| Compound | Space group | System | observed | Theory | Remark | Result |
|---|---|---|---|---|---|---|
| CsAu3 | P6/mmm | - | - | r²SCAN, from the optical spectrum | - | free-carrier plasma energy 3.72 eV |
| Rb2(N3)(OCN) | Fmm2 | - | - | HSE06 | - | computed band gap E_g 5.88 eV |
| Ba3O2(CN2) | P-3m1 | - | - | the Bethe-Salpeter equation (on r²SCAN's bands) | - | Bethe-Salpeter binding energy E_b of the first singlet exciton 0.502 eV; energy of the lowest singlet exciton relative to the lowest triplet 42.8 meV |
| KBeBO3 | Cc | - | - | r²SCAN+rVV10 | without LO-TO splitting | top zone-centre optical mode 1415 cm⁻¹ |
| BaZnGe3 | I-4m2 | wavelength: 800, thickness: 10 | - | PBEsol, for the best-conducting or the mean polarisation | - | E_pl of the lowest plasmon mode (best-conducting or average polarization) 12.28 eV |
| V2O5 | P1 | no spin | V2O5 (orthorhombic, Pmmn): density = 3.35 g/cm³, cohesive energy = 3802 kJ/mol (atomization energy at 0 K) | r2SCAN | - | density 3.66 g/cc; cohesive energy 5.79 eV/atom |
| Mg2TiS4 | Cmm2 | - | - | HSE06 | - | magnetic moment 0.00 Bohr magnetons per atom |
| Ba2TiSnO6 | Fm-3m | - | - | r²SCAN+rVV10 | - | cell volume per atom 13.3 Å3/atom |
| SnS2 | Pnnm | - | SnS2 (P-3m1): cohesive energy = 3.49 eV per atom (heats of formation); SnS2 (berndtite, P-3m1): density = 4.5 g/cm³ (synthetic) | r²SCAN+rVV10 | - | density 4.51 g/cc; formation energy with respect to competing phases 148 meV atom⁻¹; cohesive energy 3.58 eV/atom |
| LaO(IO3) | Pca21 | - | - | r2SCAN | - | high-frequency dielectric constant 4.22 |
| K2PtO3 | C2/m | - | - | r2SCAN | - | magnetic moment 0.00 Bohr magnetons per atom |
| NbMnGe | P-62m | - | - | r2SCAN | - | heat of formation -0.43 eV/atom |